orthorhombic Al₂B₃N₄P (#44) by GGA-PBEsol (remark: without LO-TO splitting) -> highest optical phonon frequency at Γ 1006 cm⁻¹
rhombohedral ordered Sn₀.₅Ge₀.₅ (#166) by r²SCAN -> V/N 29 Å³ per atom
monoclinic Li₂CaI₄ (#12) by PET-OMat-S (machine-learned potential) (remark: without LO-TO splitting) -> highest optical phonon frequency at Γ 296 cm⁻¹
monoclinic ordered AlP₀.₆₂₅Sb₀.₃₇₅ (#6), (010) plane strained biaxially by +1.5% by r²SCAN -> calculated smallest direct gap 0.825 eV
Ga8TeSe7 (P3m1), -1.5% uniaxial strain along [11-20] by r2SCAN+D3(BJ) (remark: without LO-TO splitting) -> highest optical phonon frequency at Γ 310 cm⁻¹
trigonal MnNi₃Ga₂ (#164) by HSE12 (remark: doubtful) -> V/N 13 Å³ per atom
NaIrS2 (R-3m) by HSE -> electron effective mass m* 0.37 m_0
Ti2GaSb3 (P-4m2) by SCAN -> electronic DOS in a window of about ±0.2 eV centered on the Fermi energy 0.451 states/eV per atom
Ba3In2O6 (I4/mmm), +1% uniaxial strain along [110] by r²SCAN -> average lateral strain -0.250 %
tetragonal Cs₂PbCl₂At₂ (#139), pressurized to 6 GPa by HSE12s -> V/N 36 Å³ per atom
trigonal germanium disulfide (#152), (0001) plane strained biaxially by -1.5% by CHGNet 0.3.0 (machine-learned potential) (remark: without LO-TO splitting) -> highest optical phonon frequency at Γ 316 cm⁻¹
tetragonal KGaSnS₄ (#82), (001) plane strained biaxially by +1.5% by CAM-B3LYP -> calculated smallest direct gap 6.103 eV [measured: unstrained KGaSnS4 (cubic, Pa-3): band gap = 2.1 eV]